Simulation summary

Compound	Symmetry	Theory	Calculated band gap [eV]
LiNiZn	Cmmm	r²SCAN	0.00
Y(NH2)3	R3c, No. 161	HSE	4.03